Computed values

## Al2IrNTi3 in No. 227
r2SCAN meta-GGA results
K0: 196 GPa

## As3Cd2SbSn2 in No. 5
r2SCAN+rVV10 results
K0: 54 GPa

## CaSbSr in No. 139
r2SCAN+rVV10 results
K0: 36 GPa

## SbSr in No. 189
r2SCAN+rVV10 results
K0: 36 GPa

## GaNTi2Zr in No. 123
r2SCAN meta-GGA results
K0: 161 GPa

## Y5PTe5 in C2/m
r2SCAN+rVV10 results
K0: 57 GPa

## Ga6InMg6 in No. 71
r2SCAN meta-GGA results
K0: 52 GPa

## CrSe3U in No. 62
r2SCAN meta-GGA results
K0: 71 GPa

## Ga10O20Sr3Ti in No. 12
r2SCAN meta-GGA results
K0: 110 GPa

## half-Heusler FeSbTi
r2SCAN meta-GGA results
K0: 102 GPa

## MgS2Zn in No. 8
r2SCAN meta-GGA results
K0: 68 GPa

## COSc2 in No. 166
r2SCAN meta-GGA results
K0: 173 GPa